First-principles data

orthorhombic perovskite PbZrO₃ (Pbam), Li_Pb, site 4g, CN = 4 (O), d_avg = 2.50 Å; HSE06; d_min(Li–O), q = +3 1.99 Å; Li off-site displacement, q = +3 0.75 Å; d_min(Li–O), q = -1 1.93 Å; Li off-site displacement, q = -1 0.81 Å